r2SCAN run on LiCuAlGaSe4 [I-4] finished: E_form = -0.89 eV per atom
LDA run on Sn2O3 [C2/m], sheet, 2 layers finished: IP = 4.96 eV